DFT results

BaSrTi2O6 [Fm-3m]
functional: HSE06
remark: doubtful: it includes the strain energy of another functional's geometry
ΔE_mix vs. I4/mcm SrTiO3 and I4/mcm BaTiO3: 7.769 meV/atom